Calculated properties

r²SCAN+rVV10 gives antimonene monolayer/TiS₂ a rigid work of separation of 0.270 J m⁻², an out-of-plane spacing between the 2D layer and the electrode of 3.32 Å, a WF of the contact of 5.94 eV and a change in E_vac after adding the 2D layer of -0.836 eV.

r²SCAN+rVV10 predicts that the fcc Au (100)/cubic RbCaF₃ (100) interface has a minimum atom–atom distance between film and substrate of 2.62 Å and an interface dipole of 1.00 eV.

r²SCAN+rVV10 gives the rhombohedral Al₄C₃ (0001)/fluorite ThO₂ (111) interface a work of separation of 0.815 J m⁻², a minimum atom–atom distance between film and substrate of 1.94 Å and an interface dipole of 0.884 eV.

r²SCAN+rVV10 predicts that the orthorhombic MoO₃ (100)/cubic Mg₂Ge (111) interface has a work of separation of 1.37 J m⁻², a minimum atom–atom distance between film and substrate of 1.94 Å and an interface dipole of 3.35 eV.

r²SCAN+rVV10 with HSE06 band edges predicts that a hexagonal WB₂ (0001)/tetragonal Cu₂CdSiTe₄ (103) Schottky contact (remark: this method failed a lab check: a barrier's change between two metals on one substrate) has an n-type Schottky barrier height of 0.924 eV and a p-type Schottky barrier height of 0.215 eV.

r²SCAN+rVV10 gives P63/mmc Mg(10-11) on Fddd Ag2SO4(011) (remark: this method failed a lab check: work of separation) a work of separation of 2.00 J m⁻².

r²SCAN+rVV10 with HSE06 band edges gives an orthorhombic Hf₃AlN (001)/fluorite ThO₂ (111) Schottky contact (remark: this method failed a lab check: a barrier's change between two metals on one substrate) an n-type Schottky barrier height of 1.46 eV and a p-type Schottky barrier height of 4.57 eV.

r²SCAN gives rock-salt ThC a bulk modulus B of 139 GPa. In experiments on ThC (Fm-3m), the bulk modulus is 125 GPa.